DFT results

formula & space group & system & functional & remark & result \\
\hline
CaMoF6 & R-3 & (0001) surface, ending in Ca over 3 F, from the bulk band edges & r2SCAN+U & - & electron affinity 5.68 eV \\
AuClO3Se & P-1, No. 2 & Co_Au center, Wyckoff site 2i, x = 0.0, y = 0.58, z = 0.19 & r2SCAN+rVV10 with HSE06 band edges & - & emission width at 300 K (electron capture at charge +1) 0.35 eV \\
Zr0.762Mo0.238S2 & P-3m1, No. 164 & random alloy & r2SCAN+rVV10 & - & mean sizes of spin moments in atomic spheres (Mo) 0.70 μB \\
Sc12Fe6Sn & Im-3 & - & r2SCAN & - & calculated band gap 0.00 eV \\
MgZn7O8 & P3m1 & (21-30) surface, ending in MgZnO2 over Zn2O2, from the bulk band edges & HSE06 & - & electron affinity 4.00 eV \\
ordered CdGeAs1.5P0.5 & C2, No. 5 & O_As center, Wyckoff position 4c at (0.25, 0.26, 0.72), growth conditions giving the defect its lowest formation energy & r2SCAN+rVV10 with HSE06 band edges & further charges may be stable & formation energy with Fermi level in mid gap 2.06 eV \\
intermetallic CaPtGa2 & Cmcm, No. 63 & V_Ga⁰ center, Ga-rich & r2SCAN & - & formation energy 1.59 eV \\
Cu2AuGa & Pmmn & (010) surface, ending in half a plane of AuGa over 2 Cu & r2SCAN & - & tensile surface stress averaged over directions 1.1 N/m \\